r²SCAN+D4 gives a (11-20)-oriented surface of rhombohedral CsO3Br (space group R3m, #160) (6.4 Å film) an electron affinity of 1.82 eV.

r²SCAN predicts that monoclinic BaZrWN4 (space group P21/m, #11) has a mean electron effective mass of 1.07 electron masses.